Calculated properties

| Compound | Space group | Theory | Enthalpy of formation [eV/atom] |
|---|---|---|---|
| HgCd3Se2Te2 | P3m1 | DFT-HSE06 | -0.6 |